DFT results

hybrid DFT (HSE06) run on LaNi2As2 (I4/mmm), +1.5% biaxial strain in the (001) plane, other dimensions held finished: theoretical electronic band gap = 0.00 eV
hybrid DFT (HSE06) run on monoclinic Sr₂SbAs₅ (Cm, monoclinic) finished: theoretical electronic band gap = 0.74 eV